Task: estimate the SCAN result for LaHF2 (space group R3m).
Answer: calculated smallest valence-to-conduction band gap at the same k-point 4.933 eV

Q: What does r²SCAN give for Mg3HgO4 (space group P-6m2, No. 187)?
A: The volume is 13.0 Å³/atom.

Task: estimate the SG4 result for LuScZnIn (space group I4/mmm, No. 139) (biaxially strained by +1.5% in the (110) plane).
Answer: volume 21.3 Å³/atom

Q: What does SCAN give for ZrVIr (space group Imma, No. 74) (remark: doubtful: it includes the strain energy of another functional's geometry)?
A: The formation energy from the elements is -0.88 eV per atom.